Simulation summary

When SnS2 (Pna21) is calculated with DFT-PBEsol, the mean electronic relative permittivity is 6.105 and the long-wavelength refractive index (mean over directions) is 2.471. In experiments on SnS2 (P-3m1), the electronic permittivity is 5.7 (along c, infrared reflectivity) and the refractive index is 2.85 (at 589 nm, middle principal value).

When HfNiTi2Si4 (Pm) is calculated with HISS+SOC, the density of states within about 0.2 eV of the Fermi level is 0.365 states/eV per atom.

When the copper silicide CuSi (Pm-3m) is calculated with DFT-r2SCAN, the density is 5.771 g/cm³, the mean distance to the nearest neighbour is 2.578 Å, the lattice constant a is 2.976 Å and the mean distance from the Cu site to its 8 nearest neighbours is 2.578 Å.

We ran LAK on MgZr2Rh (P4mm) (at 4.5 GPa) and found that its calculated band gap is 0.00 eV.

We ran MACE-MPA-0 (machine-learned potential) on MnNi5 (Cmmm) (+3.38% shear strain between [100] and [010]) (remark: without LO-TO splitting) and found that its highest zone-center phonon is 251 cm-1.

We ran DFT-r2SCAN on Ti2NiAu (P4mm) (remark: without LO-TO splitting) and found that its highest zone-center phonon is 300 cm-1.

We ran DFT-PBEsol on the Pt-Ga compound Pt7Ga (Fm-3m) and found that its volume is 14.9 Å³/atom.

We ran PBEsol+U on TiBa2OS3 (Immm) (fixed Ba2HfOS3 cell) (remark: doubtful) and found that its mean electronic relative permittivity is 7.353 and its long-wavelength refractive index (mean over directions) is 2.712.

We ran PBE0 on Ga2CaSe2Te2 (Cccm) and found that its calculated band gap is 2.48 eV.

When the Ni-Au-Cu-Sn compound NiAu2CuSn2 (Immm) (pressure: 16 GPa) is calculated with DFT-HSE06, the volume is 15.9 Å³/atom.

When Ba3Mg4O7 (Immm) is calculated with optB88-vdW (remark: doubtful: it includes the strain energy of another functional's geometry), the formation energy is -2.56 eV/atom.

When the bismuth gallium fluoride BiGaF6 (R-3) (+0.5% equibiaxial strain in (11-20)) is calculated with PET-OMAD-S (machine-learned potential), the volume is 15.8 Å³/atom.

When Zn3Hg2SSe4 (R3m) (+3.6% equibiaxial strain in (11-20)) is calculated with r2SCAN+SOC, the energy relative to the unstrained cell is 20.47 meV/atom and the mean in-plane stress, positive in tension is 3.641 GPa.

We ran DFT-PBEsol on the Hf-Ti-Sn compound Hf3TiSn2 (Fmm2) (fixed Hf3TiGe2 cell) (remark: doubtful) and found that its density of states within about 0.2 eV of the Fermi level is 0.304 states/eV per atom.

When InSbSe4 (C2/m) is calculated with DFT-PBEsol, the elastic Debye temperature is 167.4 K.

When the La-Cu-In compound LaCuIn3 (Fmm2) is calculated with DFT-HSE06, the volume is 24.0 Å³/atom.

When In4P3Sb (P-43m) is calculated with PET-OMat-S+D3(BJ) (machine-learned potential), the shear modulus (Hill average) is 26.80 GPa, the Young's modulus (Hill average) is 69.29 GPa, the elastic constant C11 is 78.65 GPa, the elastic constant C12 is 44.23 GPa, the elastic constant C44 is 36.06 GPa and the Poisson's ratio (Hill average) is 0.293.

When SrAgAs (P-6m2) is calculated with DFT (LDA), the density of states within about 0.4 eV of the Fermi level is 0.203 states/eV per atom.

We ran DFT-r2SCAN on LaZrCu2Sb2 (P-3m1) and found that its density is 7.610 g/cm³, its mean distance to the nearest neighbour is 2.704 Å, its lattice constant a is 4.275 Å, its lattice constant c is 8.281 Å and its mean distance from the Cu site to its 7 nearest neighbours is 2.817 Å.

When GaAl3Mg4As4O4 (P1) is calculated with DFT-PBEsol, the lowest optical phonon at the zone centre (negative if imaginary) is 70.28 cm⁻¹.

When the Sc-Au-Cd compound Sc4Au3Cd (R-3m) (pressure: 3 GPa) is calculated with DFT-HSE06, the calculated band gap is 0.00 eV.

When the copper mercury gallium selenide CuHg2GaSe4 (I-4) is calculated with SevenNet-l3i5 (machine-learned potential) (remark: without LO-TO splitting), the highest zone-center phonon is 219 cm-1.

When YRhC2 (Amm2) (+1% uniaxial strain along [010]) is calculated with OFR2, the density of states within about 0.2 eV of the Fermi level is 0.203 states/eV per atom, the energy relative to the unstrained cell is 0.803 meV/atom and the uniaxial stress, positive in tension is 2.083 GPa.

We ran DFT (LDA) on SbGa3N3As (Cm) (remark: doubtful: it includes the strain energy of another functional's geometry) and found that its formation energy is -0.08 eV/atom.

We ran DFT-r2SCAN on the yttrium scandium indium nitride YSc2In2N5 (R-3m) (-1.5% equibiaxial strain in (0001)) (remark: without LO-TO splitting) and found that its highest zone-center phonon is 639 cm-1.

When GaAlIn2As2PSb (Pm) is calculated with PET-OMat-S (machine-learned potential), the shear modulus (Hill average) is 28.96 GPa, the Young's modulus (Hill average) is 73.39 GPa, the highest zone-centre vibration of the computed cell is 371.2 cm⁻¹, the energy of mixing from GaAl3As2PSb and GaIn3As2PSb in the Pm structure is -3.437 meV/atom, the Poisson's ratio (Hill average) is 0.267 and the Vickers hardness (empirical estimate) is 4.373 GPa.

When the Li-Pt compound Li5Pt (P4/mmm) is calculated with HSEsol, the volume is 16.4 Å³/atom.

We ran DFT-PBEsol on the potassium niobium sulfide KNbS2 (P-6m2) and found that its elastic constant C13 is 34.18 GPa, its elastic constant C33 is 164.7 GPa, its elastic constant C44 is 43.77 GPa, its Poisson's ratio (Hill average) is 0.238, its longitudinal speed of sound in a polycrystal is 5.857 km/s and its transverse speed of sound in a polycrystal is 3.435 km/s.

We ran DFT-r2SCAN on the Ta-V compound TaV5 (P-3m1) and found that its density of states within about 0.2 eV of the Fermi level is 1.559 states/eV per atom, its Drude plasma energy (mean over directions) is 6.031 eV, its Drude plasma energy (in the basal plane) is 5.846 eV, its resistivity times mean free path, ρλ (mean over directions) is 5.293 10⁻¹⁶ Ω m², its resistivity times mean free path, ρλ (in the basal plane) is 5.441 10⁻¹⁶ Ω m² and its resistivity times mean free path, ρλ (along c) is 5.022 10⁻¹⁶ Ω m².

We ran DFT-PBEsol on the magnesium indium phosphide MgInP (P3m1) and found that its bulk modulus is 48 GPa.

We ran DFT-HSE06 on CoLuPO (P4/nmm) (+0.75% equibiaxial strain in (001)) and found that its magnetic moment is 0.16 μB/atom.

When 3R-NbS2 (R3m) is calculated with rVV10, the density of states within about 0.4 eV of the Fermi level is 0.738 states/eV per atom and the highest zone-centre vibration of the computed cell is 370.6 cm⁻¹.